Calculated properties

Crystal, Symmetry, Case, Functional, Strain perpendicular to the (11-20) plane [%]
CuPt-ordered GaAs0.5Sb0.5, -, (11-20) in-plane biaxial strain of +2.4%, PBEsol, -1.298
B2NP, P3m1, (11-20) in-plane biaxial strain of +1%, PBE, -0.336